Computed values

Task: estimate the ensemble Monte Carlo (on r²SCAN's valleys corrected by HSE06) result for Sr₃As₄ [Fdd2].
Answer: electron drift velocity at 20 kV/cm 0.198 10⁷ cm/s

Task: estimate the ensemble Monte Carlo (on r²SCAN's valleys corrected by HSE06) result for defect chalcopyrite Ga₂HgTe₄ [I4̄].
Answer: electron drift velocity at 20 kV/cm 0.803 10⁷ cm/s

Task: estimate the ensemble Monte Carlo (on r²SCAN's valleys corrected by HSE06) result for Cu3VSe4 [P-43m].
Answer: electron drift velocity at 20 kV/cm 0.0425 10⁷ cm/s

Task: estimate the ensemble Monte Carlo (on r²SCAN's valleys corrected by HSE06) result for ZnCuAgSiTe₄ [I4̄].
Answer: electron drift velocity at 20 kV/cm 0.79 10⁷ cm/s